crystal	symmetry	method	remark	result
Hf2InGe	P4/mmm	PET-OMat-S (machine-learned potential)	-	elastic stiffness coefficient c11 169.2 GPa; elastic stiffness coefficient c12 56.97 GPa; elastic stiffness coefficient c13 70.79 GPa; elastic stiffness coefficient c33 142.8 GPa; elastic stiffness coefficient c44 41.98 GPa
Ti4V5	I4/mmm	PET-OMat-S (machine-learned potential)	-	elastic stiffness coefficient c11 162.3 GPa; elastic stiffness coefficient c12 107.6 GPa; elastic stiffness coefficient c13 105.2 GPa; elastic stiffness coefficient c33 177.6 GPa; elastic stiffness coefficient c44 8.16 GPa
VCrP	P-31m	SevenNet-l3i5 (machine-learned potential)	doubtful: it relaxed to a cell whose proportions differ from the given one's by over 8%	elastic stiffness coefficient c11 170.1 GPa; elastic stiffness coefficient c12 153.7 GPa; elastic stiffness coefficient c13 137.0 GPa; elastic stiffness coefficient c33 206.8 GPa; elastic stiffness coefficient c44 23.11 GPa
MnNi7	Im-3m	PBEsol	doubtful: the cell is unstable against strain in DFT	elastic stiffness coefficient c11 159.1 GPa; elastic stiffness coefficient c12 229.2 GPa; elastic stiffness coefficient c44 163.4 GPa
In3B2P5	P4/mmm	PET-OMat-S (machine-learned potential)	-	elastic stiffness coefficient c11 139.9 GPa; elastic stiffness coefficient c12 39.07 GPa; elastic stiffness coefficient c13 44.81 GPa; elastic stiffness coefficient c33 80.03 GPa; elastic stiffness coefficient c44 -2.04 GPa
Sr2Lu2O5	P4/mmm	r2SCAN	doubtful: the cell is unstable against strain in DFT	elastic stiffness coefficient c11 154.5 GPa; elastic stiffness coefficient c12 165.5 GPa; elastic stiffness coefficient c13 63.21 GPa; elastic stiffness coefficient c33 139.6 GPa; elastic stiffness coefficient c44 34.12 GPa
WRuCu	I4mm	r2SCAN	doubtful: the cell is unstable against strain in DFT	elastic stiffness coefficient c11 253.8 GPa; elastic stiffness coefficient c12 296.8 GPa; elastic stiffness coefficient c13 211.4 GPa; elastic stiffness coefficient c33 377.4 GPa; elastic stiffness coefficient c44 132.3 GPa
Pd2AuGa	P4_2/mmc	PET-OMat-S (machine-learned potential)	-	elastic stiffness coefficient c11 140.3 GPa; elastic stiffness coefficient c12 149.4 GPa; elastic stiffness coefficient c13 119.4 GPa; elastic stiffness coefficient c33 200.5 GPa; elastic stiffness coefficient c44 56.43 GPa
Sr2Cu2BiSb	P-4m2	r2SCAN	-	elastic stiffness coefficient c11 68.29 GPa; elastic stiffness coefficient c12 57.41 GPa; elastic stiffness coefficient c13 19.92 GPa; elastic stiffness coefficient c33 105.8 GPa; elastic stiffness coefficient c44 -1.77 GPa
Al3N2As	R32	r2SCAN+rVV10	-	elastic stiffness coefficient c11 187.0 GPa; elastic stiffness coefficient c12 73.93 GPa; elastic stiffness coefficient c13 7.97 GPa; elastic stiffness coefficient c33 19.24 GPa; elastic stiffness coefficient c44 -0.09 GPa
CrNb9	P4/mmm	SevenNet-l3i5 (machine-learned potential)	-	elastic stiffness coefficient c11 235.6 GPa; elastic stiffness coefficient c12 151.0 GPa; elastic stiffness coefficient c13 147.8 GPa; elastic stiffness coefficient c33 214.8 GPa; elastic stiffness coefficient c44 -3.86 GPa
Ag2AuSn	P3m1	PET-OMat-S (machine-learned potential)	-	elastic stiffness coefficient c11 78.65 GPa; elastic stiffness coefficient c12 77.25 GPa; elastic stiffness coefficient c13 61.44 GPa; elastic stiffness coefficient c33 128.4 GPa; elastic stiffness coefficient c44 7.16 GPa
La4Sc2O	I4/mmm	r2SCAN	doubtful: the cell is unstable against strain in DFT	elastic stiffness coefficient c11 65.01 GPa; elastic stiffness coefficient c12 28.39 GPa; elastic stiffness coefficient c13 16.46 GPa; elastic stiffness coefficient c33 48.92 GPa; elastic stiffness coefficient c44 -58.66 GPa
ScWN3	R3c	PBEsol	doubtful: the cell is unstable against strain in DFT	elastic stiffness coefficient c11 385.9 GPa; elastic stiffness coefficient c12 204.5 GPa; elastic stiffness coefficient c13 130.0 GPa; elastic stiffness coefficient c33 265.2 GPa; elastic stiffness coefficient c44 19.23 GPa
cesium hexafluoroaluminate	I4/m	PBEsol	-	elastic stiffness coefficient c11 48.94 GPa; elastic stiffness coefficient c12 32.01 GPa; elastic stiffness coefficient c13 24.10 GPa; elastic stiffness coefficient c33 67.17 GPa; elastic stiffness coefficient c44 -4.62 GPa
HfZr3Co4Pt4In4	P-43m	MACE-MPA-0 (machine-learned potential)	-	elastic stiffness coefficient c11 150.7 GPa; elastic stiffness coefficient c12 158.1 GPa; elastic stiffness coefficient c44 74.01 GPa